| Crystal | Space group | Theory | Result |
|---|---|---|---|
| Sr3InBi3 | #62 | r2SCAN+rVV10 | DOS at E_F with SOC 0.06 per eV per atom |
| RbAuTe | P63/mmc | r2SCAN+rVV10 | DOS at E_F with SOC 0.018 per eV per atom |
| ZrCuSn | #194 | r²SCAN | DOS at E_F with SOC 0.33 per eV per atom |
| Mg2Pt3Si2 | #160 | r²SCAN | DOS at E_F with SOC 0.50 per eV per atom; SOC-corrected cohesive energy 4.67 eV/atom |
| Rb3NpSn2Te6 | #12 | r2SCAN+rVV10 | DOS at E_F with SOC 0.34 per eV per atom |
| Sc5Zr5Bi6 | #38 | r²SCAN | DOS at E_F with SOC 0.55 per eV per atom |
| Pt2B | #62 | r²SCAN | DOS at E_F with SOC 0.32 per eV per atom; SOC-corrected cohesive energy 5.67 eV/atom |
| RhInSb | #216 | r²SCAN | DOS at E_F with SOC 0.39 per eV per atom |
| Ce5Ir4 | Pnma | r²SCAN | DOS at E_F with SOC 1.63 per eV per atom |
| WAl | #129 | r²SCAN | DOS at E_F with SOC 0.44 per eV per atom; SOC-corrected cohesive energy 5.70 eV/atom |
| Pt6ZnSn | #123 | r²SCAN | DOS at E_F with SOC 0.68 per eV per atom |
| TiTa2Ge6 | #21 | r²SCAN | DOS at E_F with SOC 0.23 per eV per atom |
| Gd5Pt2In4 | #55 | r²SCAN | DOS at E_F with SOC 0.49 per eV per atom |
| LaAc2ThBi4 | P2/m | r2SCAN+rVV10 | DOS at E_F with SOC 0.33 per eV per atom |
| Ca5In2Sn | I4/mcm | r²SCAN | DOS at E_F with SOC 0.65 per eV per atom |
| La4Ir2Ge | #122 | r²SCAN | DOS at E_F with SOC 0.74 per eV per atom |